Task: estimate the r2SCAN+rVV10 result for a shorted capacitor of wurtzite Al0.75Y0.25N (0001) between Hf-ended HfN(111) electrodes (8 cation planes thick, ordered alloy with zigzag chains of the rarer cation, rock-salt HfN strained to fit the film, abrupt single-domain model, planes counted from the interface that the polarization points away from) (remark: not checked against measurements).
Answer: layer-resolved density of states at E_F for cation layer 1 0.053 per eV per cation, layer-resolved density of states at E_F for cation layer 2 0.0037 per eV per cation, layer-resolved density of states at E_F for cation layer 3 0.00069 per eV per cation, layer-resolved density of states at E_F for cation layer 4 8.2e-05 per eV per cation, layer-resolved density of states at E_F for cation layer 5 0.00010 per eV per cation and layer-resolved density of states at E_F for cation layer 6 0.00093 per eV per cation

Task: estimate the r2SCAN+rVV10 result for a shorted capacitor of polar (Pca21) Hf0.5Zr0.5O2 (001) on Ti-ended TiN(111) and under Mo(110) (8 cation planes thick, ordered alloy, rock-salt TiN and bcc Mo strained to fit the film, abrupt single-domain model, polarization counted from cubic fluorite, polarized away from the top interface, planes counted from the interface that the polarization points away from) (remark: not checked against measurements; the film became distorted at an interface).
Answer: layer-resolved density of states at E_F for cation layer 1 0.11 per eV per cation, layer-resolved density of states at E_F for cation layer 2 0.0074 per eV per cation, layer-resolved density of states at E_F for cation layer 3 0.00043 per eV per cation, layer-resolved density of states at E_F for cation layer 4 8.5e-05 per eV per cation, layer-resolved density of states at E_F for cation layer 5 0.00051 per eV per cation and layer-resolved density of states at E_F for cation layer 6 0.0080 per eV per cation

Task: estimate the r2SCAN+rVV10 result for a shorted capacitor of tetragonal (P4mm) KNbO3 (001) between TiN(001) electrodes (16 cation planes thick, ending in NbO2 below and KO above, rock-salt TiN strained to fit the film, started as one domain, polarized toward the top interface, polarity named as it started, planes counted from the interface that the polarization points away from) (remark: not checked against measurements; the electrode is strained by up to 6.0%; the film split into two opposed domains, so its polarization and field are only means).
Answer: layer-resolved density of states at E_F for cation layer 1 0.45 per eV per cation, layer-resolved density of states at E_F for cation layer 2 0.0050 per eV per cation, layer-resolved density of states at E_F for cation layer 3 0.39 per eV per cation, layer-resolved density of states at E_F for cation layer 4 0.0056 per eV per cation, layer-resolved density of states at E_F for cation layer 5 0.48 per eV per cation and layer-resolved density of states at E_F for cation layer 6 0.0081 per eV per cation

Q: What does r2SCAN+rVV10 give for a shorted capacitor of polar (Pca21) Hf0.5Zr0.5O2 (001) between O-ended RuO2(100) electrodes (8 cation planes thick, ordered alloy, rutile RuO2 strained to fit the film, abrupt single-domain model, polarization counted from cubic fluorite, with 1/2 H added for each outermost cation at its top interface, polarized toward the top interface, planes counted from the interface that the polarization points away from) (remark: not checked against measurements; an electrode reconstructed)?
A: The layer-resolved density of states at E_F for cation layer 1 is 0.055 per eV per cation, the layer-resolved density of states at E_F for cation layer 2 is 0.0034 per eV per cation, the layer-resolved density of states at E_F for cation layer 3 is 0.00044 per eV per cation, the layer-resolved density of states at E_F for cation layer 4 is 3.2e-05 per eV per cation, the layer-resolved density of states at E_F for cation layer 5 is 1e-05 per eV per cation and the layer-resolved density of states at E_F for cation layer 6 is 9.7e-05 per eV per cation.